First-principles data

At the PBEsol level, hexagonal intermetallic Zr3Mn3Sn2 (space group P-6m2, no. 187) shows a net moment of 1.19 μB per atom.